First-principles data

Al₃PAs₂ (P3m1), at the lattice parameters of Ga₃PAs₂ by mBJ → electron effective mass m* 0.36 m₀
AlB7P8 (Pmm2) by optB88-vdW → electron effective mass m* 0.34 m₀